With DFT-r2SCAN, we obtain for antimony diffusing by the vacancy mechanism in cubic IrAl in Pm-3m, no. 221 (on Al's site, paired with a vacancy of Al) (remark: not checked against measurements; the ideal crystal is unstable in this method; an upper bound; activation energies built on it missed their lab check) a migration barrier in all three dimensions of 2.22 eV and a highest transition-state energy among the impurity hops, referenced to the ground-state impurity–vacancy complex of 1.93 eV.

With HSE06 on r2SCAN geometries, we obtain for Ti migration by the interstitial mechanism in V2AlC in P63/mmc (remark: not checked against measurements; a hybrid on so coarse a k-mesh is unreliable in a metal) a migration barrier within the (001) plane of 1.70 eV.

Calculations on Ag migration by the interstitial mechanism in anatase TiO2 in I41/amd (path: the lowest for long-range travel, charge +1) with DFT-PBEsol (remark: not checked against measurements) yield a migration energy of 0.84 eV, a ΔV$_{m}$ (> 0 if the migration barrier rises under compression) of 5.3 Å3, a slope of migration energy vs. tensile biaxial strain in the (001) plane of 18 meV/%, a (∂E$_{m}$/∂ε)_min over orientations, uniaxial stress along [100], tension positive of -97 meV/% and a (∂E$_{m}$/∂ε)_max over orientations, uniaxial stress along [100], tension positive of 113 meV/%.

Calculations on chromium interstitial migration in hexagonal NbB$_{2}$ in P6/mmm, no. 191 with RPBE on r2SCAN geometries (remark: not checked against measurements) yield a migration barrier within the (001) plane of 1.52 eV, a migration barrier in all three dimensions of 2.36 eV, a solution energy at the highest saddle point, relative to bulk Cr of 8.36 eV, a true interstitial energy above the ground-state configuration on a host lattice site of 1.46 eV and a migration barrier for purely interstitial diffusion, without occupying a host lattice site of 0.06 eV.